Task: estimate the PBEsol ΔSCF on r2SCAN+rVV10 geometries result for a surface O atom (bonded to H and Zr, and to Zn of the adsorbate; level with the adsorbate-free surface's top heavy atom) beside the adsorbed product of the step O-H* + ZnEt2 → O-ZnEt* + C2H6 on hydroxylated (-111) surface of monoclinic ZrO2 (2.3 terminal OH/nm², 2.3 bridging OH/nm², 2.3 H2O/nm²) (coverage 0.75 per nm²) (remark: its lab check passed, but had no case like this; the product may have lower forms).
Answer: binding energy E_b of the oxygen 1s level with respect to the vacuum level of the surface without adsorbates (calibrated to one measured line) 535.94 eV and O 1s core-level shift with respect to the substrate line 1.29 eV

Task: estimate the rev-vdW-DF2 result for an ordered monolayer of the phosphonic acid C12H27O3P (R-PO(OH)2 → RPO3H* + H*, R = dodecyl, H* on a surface anion) on bare rutile GeO2(110) (2.8 molecules per nm², 1 per cell) (remark: this kind of calculation missed its lab check; sensitive to the slab's thickness; such changes were mostly too negative).
Answer: change in work function after coating, taken as the vacuum-level step with band bending neglected -2.38 eV